Task: estimate the PBEsol result for a (100)-cut slab of PdF4 (ca. 12 Å thick, outermost fluorine exchanged for chlorine).
Answer: ionization potential 7.9 eV

Q: What does HISS give for a neutral vacancy on the Se sublattice (site 3 of 3) in a sheet of In3GaSe3S (cell size N_atoms = 32) (remark: doubtful)?
A: The ionization potential is 6.2 eV.